Simulation summary

r2SCAN with spin–orbit coupling predicts that VIr$_{3}$ (Pm$\bar{3}$m) (at the r2SCAN equilibrium geometry) has a ballistic conductance per area (across the (001) plane) of 0.690 ×10¹⁵ S/m², a ballistic conductance per area (across the (110) plane) of 0.664 ×10¹⁵ S/m² and a ballistic conductance per area (across the (111) plane) of 0.680 ×10¹⁵ S/m².

harmonic transition-state theory on optB88-vdW//rev-vdW-DF2 predicts that the reaction Ti(N(CH3)2)2(NH2)Cl2* → Ti(N(CH3)2)2(NH)Cl2* + H* on N/Ti-terminated TiN(100) (remark: the same calculation in rev-vdW-DF2 missed its lab check on barriers) has a log10 of the forward rate constant in s⁻¹ (200 °C) of 1.3, a log10 of the forward rate constant in s⁻¹ (300 °C) of 3.3, a log10 of the forward rate constant in s⁻¹ (400 °C) of 4.7 and a log10 of the backward rate constant in s⁻¹ (300 °C, per site at unit coverages) of 5.8.

r²SCAN predicts that an H atom (neighbours Zn at 1.78 Å (which has 3 O), In at 1.91 Å (4 O); nearest O at 2.67 and 2.74 Å) at an O vacancy holding one H (charge +1; as H on metal; the missing O was bonded to 1 In and 3 Zn; nearest metals In at 2.0 Å, Zn at 2.1 Å, Zn at 2.2 Å, Zn at 2.7 Å and Zn at 3.2 Å) in amorphous InGaZnO_x (In/Ga/Zn molar ratio 3/1/1) (remark: such values missed their lab check, which had only other elements; a learned potential made the glass) has a quadrupole coupling C_Q of ²H of 0.060 MHz and a field-gradient asymmetry η of 0.11.

scalar-relativistic r2SCAN gives an isolated neutral F–Pt atom pair (pair energy minus the sum of the isolated-atom energies, lowest state found) (remark: not checked against measurements) an interaction energy (0.6 Å apart) of 565.9 eV and an interaction energy (0.7 Å apart) of 318.0 eV.

ωB97X-D3(BJ) gives gaseous BMe(OEt)⁺ (singlet, cation of: ethoxo(methyl)boron) a zero-point energy of 3.028 eV.

DD-PBE0 on HSE06 geometries gives a substitutional Fe impurity at the Si site in Si$_{2}$N$_{2}$O (Cmc2$_{1}$) (charge -1, spin 5/2, about C1 symmetry, nucleus: Si with 1 O at 1.58 Å and 3 N at 1.73 to 1.74 Å, 3.18 Å from the atom with the most spin) a net spin on the atom (in its Voronoi cell) of 0.013 electrons.

r2SCAN + T-matrix and Boltzmann transport predicts that a substitutional Mg impurity at the Al site in corundum (Al$_{2}$O$_{3}$) (q = -1, defect density 1×10²⁰ cm⁻³, without phonon-carrier scattering) (remark: this method missed its lab check on dopants that give free carriers; the defect's scattering is probably a little low) has a lattice thermal conductivity at 300 K (perpendicular to c) of 37.5 W/(m K) and a lattice thermal conductivity at 300 K (along c) of 39.1 W/(m K).

scalar-relativistic ωB97M-V predicts that an isolated neutral Na–Ti atom pair (pair energy minus the sum of the isolated-atom energies, lowest state found) (remark: not checked against measurements) has an interaction energy (0.9 Å apart) of 86.41 eV, an interaction energy (1 Å apart) of 59.26 eV, an interaction energy (1.1 Å apart) of 39.75 eV, an interaction energy (1.2 Å apart) of 26.48 eV, an interaction energy (1.3 Å apart) of 17.54 eV and an interaction energy (1.4 Å apart) of 11.65 eV.

LAK on r2SCAN geometries predicts that an O atom (neighbours Ga at 1.83 Å (which has 3 O), Zn at 1.93 Å (4 O), Zn at 1.99 Å (5 O); 2.6 Å from the defect) at an O vacancy holding one H (charge -1; as H on metal; the missing O was bonded to 2 In and 1 Ga; nearest metals In at 1.9 Å, Ga at 2.1 Å, In at 2.3 Å, Zn at 2.7 Å and Zn at 3.2 Å) in amorphous InGaZnO_x (In/Ga/Zn molar ratio 2/1/1) (remark: such values missed their lab check; a learned potential made the glass; it may ionize in a larger cell; metals trap two of the electrons, and in HSE06 such forms are almost never as stable as charge +1; the sign means little, as η is near 1) has a quadrupole coupling C_Q of ¹⁷O of 3.36 MHz and a field-gradient asymmetry η of 0.98.

RPBE at r2SCAN's lattice gives interstitial H next to interstitial O in 4H-SiC (P63mc) (4H polytype, charge -1, Cs symmetry, local vibrational mode: the highest of 4, mainly a stretch of Si-H) (remark: the structure may be metastable in r2SCAN) a harmonic wavenumber of 2083 cm-1.

DD-RSH-CAM predicts that a substitutional Y impurity at the Ge site in hexagonal GeO$_{2}$ (remark: this method missed its lab check) has a highest stable charge of 3 e and a lowest stable charge of -1 e.

r²SCAN gives F interstitial in amorphous Ga-Zn-O (Ga:Zn = 1:1) (charge state -1, fluoride ion, F–Zn bond lengths 1.96 and 2.09 Å) (remark: a learned potential made the glass) a highest harmonic wavenumber of the defect's atoms, with the host held of 394 cm-1 and a Bader charge of that F of -0.80 e.